We ran r²SCAN on K interstitial in a-WSi2 (seeded in the largest open-volume sites and relaxed, site-averaged) (remark: a learned potential made the glass) and found that its Bader charge of K (at rest) is 0.59 e, its Bader volume of K (at rest) is 13.9 Å³, its magnetic moment of K (at rest) is 0 μB and its distance from K to its nearest atom (at rest) is 2.71 Å.

When individual K atom on a free-standing 1H-MoSe2 membrane with a defect cut from its upper face by removing one Mo and three Se atoms bonded to it (adsorption minimum, atom coming from beneath the sheet) is calculated with r²SCAN+rVV10, the Bader charge of K is 0.86 e, the Hirshfeld moment of K is 0.03 μB, the net spin moment is 1 μB, the shortest K-Se distance is 3.40 Å and the shortest K-Mo distance is 3.63 Å.

When gallium replacing silicon paired with interstitial potassium in alpha-quartz SiO2 (charge 0, atom: K with 8 O at 2.38 to 3.09 Å, 1 Ga at 2.98 Å and 1 Si at 2.98 Å, part of the defect) is calculated with r²SCAN, the Bader charge of K (ground state) is 0.83 e.

When an extra K atom in amorphous Ta50N32O18 (relaxed from the largest voids, mean over sites) is calculated with r²SCAN (remark: a learned potential made the glass), the Bader charge of K (at the easiest hop's saddle) is 0.74 e, the Bader volume of K (at the easiest hop's saddle) is 14.9 Å³, the magnetic moment of K (at the easiest hop's saddle) is 0 μB and the distance from K to its nearest atom (at the easiest hop's saddle) is 2.31 Å.

We ran r²SCAN on potassium replacing molybdenum in Mo1 P1 (space group P-6m2, hexagonal) and found that its Bader charge of K is 0.55 e, its magnetic moment of K is 0 μB, its relaxation volume is 14.7 Å³, its shortest K-P distance is 2.63 Å and its shortest K-Mo distance is 3.20 Å.

We ran r²SCAN on vacancy-assisted potassium migration in Si2 Ta1 (space group P6222, hexagonal) (substituting for Si, as a complex with a vacant Si site) and found that its Bader charge of K (at the transition state) is 0.46 e, its magnetic moment of K (at the transition state) is 0 μB, its relaxation volume (at the transition state) is 14.8 Å³, its shortest K-Si distance (at the transition state) is 2.72 Å and its shortest K-Ta distance (at the transition state) is 2.73 Å.

We ran r²SCAN on potassium in place of an ruthenium atom in amorphous Ru80P20 (avg. over sites) (remark: a learned potential made the glass) and found that its Bader charge of K is 0.55 e, its Bader volume of K is 12.6 Å³, its magnetic moment of K is 0 μB and its distance from K to its nearest atom is 2.71 Å.

When potassium replacing aluminum in Al3 Ti1 (space group I4/mmm, tetragonal) (most favorable crystallographically distinct site) is calculated with r²SCAN, the Bader charge of K is 0.43 e, the magnetic moment of K is 0.08 μB, the relaxation volume is 16.4 Å³, the shortest K-Ti distance is 2.85 Å and the shortest K-Al distance is 2.98 Å.